[DFT-r2SCAN] Ru2AgCu3 (space group Amm2, no. 38) (remark: without LO-TO splitting): highest-frequency Γ mode without LO–TO splitting = 230 1/cm
[DFT-PBEsol] Ti2TaMoAl8 (space group Pmm2, no. 25), Zn-on-Al substitution (site 3 of 8), sublattice concentration 1/16: unit-cell edge length a = 3.864 Å, cell length b = 3.979 Å, c-axis length = 12.00 Å, average bond length at the dopant site (12 nearest neighbors) = 2.803 Å, relative change in volume per atom = -0.369 %
[TASK] InTaOBr4 (space group C2), sheet, 2 layers: E_vac − E_VBM = 6.43 eV
[SevenNet-l3i5 (machine-learned potential)] La3PAs2 (space group Immm, no. 71): formation energy = -1.61 eV atom⁻¹
[DFT-r2SCAN] AuGaS2(11-20) surface (space group R-3m, no. 166), 7.2 Å thick film: E_vac − E_VBM = 6.25 eV
[DFT-r2SCAN] MnV2Co4Ga (space group I4mm, no. 107): atomic volume = 11.8 Å^3/atom
[EAM (force field)] ZrAu2Al (space group Fm-3m, no. 225): atomic volume = 19.4 Å^3/atom
[DFT-r2SCAN] ordered PbS0.5Se0.5(100) surface (space group Pmn21, no. 31), 8.6 Å thick film: specific surface energy = 0.27 J m⁻²